Crystal  Space group  Functional  Remark  Directional harmonic mean hole mass ⟨1/m_h*⟩⁻¹ [m0]
ZrCdTlKS₄  I222, #23  GGA-PBEsol  doubtful  0.817